DFT results

NbWS2Se2 (P-6m2), V(S)⁰, 24-atom cell, μi = μi(pure element) | SevenNet-0 (machine-learned potential) (remark: doubtful: it includes the strain energy of another functional's geometry) | formation enthalpy 3.1 eV
Ga7AlP2As6 (R3), V(As)⁰ (next to 1 Al and 3 Ga), 32-atom cell, μi = μi(pure element) | PBEsol | formation enthalpy 2.2 eV
GaB2As3 (P3m1), F(i)⁰, 36-atom cell, μi = μi(pure element) | PBEsol | formation enthalpy -2.5 eV
In2GaAlO6 (P-6m2), neutral In interstitial, 30-atom cell, from the pure elements | PET-OMat-S (machine-learned potential) | formation enthalpy 5.2 eV
cubic perovskite strontium titanate, V(Sr)⁰, 40-atom cell, μi = μi(pure element) | PBE (remark: doubtful: it includes the strain energy of another functional's geometry) | formation enthalpy 8.3 eV
titanium dioxide-II (Pbcn), V(O)⁰, 24-atom host supercell, O-rich regime | SevenNet-l3i5 (machine-learned potential) | formation enthalpy 4.9 eV
InAlP2 (P-4m2), neutral In-on-Al antisite, 32-atom cell, from the pure elements | PET-OMat-S (machine-learned potential) | formation enthalpy 0.8 eV
Ta2TiMoS8 (Pmm2), Mo(Ta)⁰ (site 2 of 2), 24-atom cell, μi = μi(pure element) | optB88-vdW (remark: doubtful: it includes the strain energy of another functional's geometry) | formation enthalpy 0.7 eV